Simulation summary

| formula | case | functional | remark | ΔEB(O 1s, initial state) with respect to the pristine-film O average [eV] | initial-state contribution to the O 1s binding energy shift, referenced to the same atom with no defect present [eV] |
|---|---|---|---|---|---|
| reduced-density amorphous InGaZnO4 (ρ = 5.24 g cm⁻³) | O atom (bonded to 2 Ga and 1 Zn; 2.94 Å from the defect) at an O vacancy holding one H (charge +1; as H on metal; the missing O was bonded to 2 Ga and 1 Zn; nearest metals Ga at 1.9 Å, Zn at 2.7 Å, Ga at 3.1 Å, Zn at 3.2 Å and Ga at 3.3 Å) | r2SCAN meta-GGA | not checked against measurements; a learned potential made the glass; without the cell's charged background, about 0.2 eV higher per unit of positive charge; with the core hole its sign may differ | 0.30 | 0.04 |